First-principles data

| Crystal | Space group | Case | Method | Remark | Result |
|---|---|---|---|---|---|
| Ca3Fe2O5 | C2, monoclinic | - | r2SCAN+U | - | calculated band gap 2.6 eV |
| NaBa7Nd4Zn24 | Cm, monoclinic | - | r2SCAN meta-GGA | 4f moments left out | total magnetic moment per atom 0.0 Bohr magnetons per atom |
| Pb2GeTe3 | P3m1, trigonal | - | r2SCAN+rVV10 | - | ΔE_f -0.3 eV atom⁻¹ |
| Na2Mn3Cl8 | R-3m, rhombohedral | - | DFT (PBE) | - | calculated smallest direct band-gap energy E_g,dir 2.30 eV |
| GeAs | R3m, rhombohedral | - | optB86b-vdW | - | volume 24 Å³ per atom |
| LuBiO2Te | Cmcm, orthorhombic | - | r2SCAN+D4 | - | D_calc 9.48 g cm⁻³; energy above the lowest-energy combination of other phases 204 meV atom⁻¹ |
| HfONH | Pnma | gap: HSE06, wavelength: 589, thickness: 500 | an independent-particle absorption spectrum (r2SCAN+D4, shifted to HSE06's gap) | - | Abbe number 35.8 |
| HfCo2Ge2 | I4/mmm, tetragonal | - | DFT (PBE) | - | ΔE_f -0.4 eV atom⁻¹ |
| PbBi2O4Br2 | Cmce | - | r2SCAN+rVV10 | - | total magnetic moment per atom 0.0 Bohr magnetons per atom |
| LiScO2 | I41/amd, tetragonal | - | HSE06 hybrid DFT | - | calculated smallest direct band-gap energy E_g,dir 5.79 eV |
| NaLuS2 | C2/m, monoclinic | - | r2SCAN meta-GGA | - | calculated band gap 2.6 eV |
| KLiBeTe2 | I-4m2, tetragonal | - | GW (G0W0@r2SCAN) | - | calculated band gap 3.7 eV |